{"compound": "Sr2OI2", "space_group": "Ibam", "method": "r2SCAN+rVV10", "distance to the next valence band [eV]": 0.01}
{"compound": "trigonal AsO6SrTa", "space_group": "P312", "method": "r2SCAN", "distance to the next valence band [eV]": 0.00}
{"compound": "TeS", "space_group": "P212121", "method": "r2SCAN+rVV10", "distance to the next valence band [eV]": 0.00}
{"compound": "triclinic C18H14N4O2S", "space_group": "P-1", "method": "r2SCAN+rVV10", "distance to the next valence band [eV]": 0.13}
{"compound": "monoclinic C16H12N2S2", "space_group": "P21/m", "method": "r2SCAN+rVV10", "distance to the next valence band [eV]": 0.00}
{"compound": "triclinic C21H14ClFO2", "space_group": "P-1", "method": "r2SCAN+rVV10", "distance to the next valence band [eV]": 0.02}
{"compound": "triclinic B5Ca4H5O20Si3", "space_group": "P1", "method": "r2SCAN", "distance to the next valence band [eV]": 0.07}
{"compound": "tetragonal AgF6Mg2Rb", "space_group": "P4/mmm", "method": "r2SCAN", "distance to the next valence band [eV]": 0.05}
{"compound": "CdBeO2", "space_group": "I-42d", "method": "r2SCAN", "distance to the next valence band [eV]": 0.01}
{"compound": "monoclinic Lu2Mo4O15", "space_group": "P21/c", "method": "r2SCAN", "distance to the next valence band [eV]": 0.00}
{"compound": "monoclinic Li3Se6Tb2Y", "space_group": "C2/m", "method": "r2SCAN", "distance to the next valence band [eV]": 0.05}
{"compound": "SrB2TeO6", "space_group": "R-3", "method": "r2SCAN", "distance to the next valence band [eV]": 1.59}